At the DFT-HSE06 level, γ-InSe shows a formation energy of -0.64 eV/atom. In the lab, it shows a formation enthalpy of -118 kJ/mol (rhombohedral, 298 K).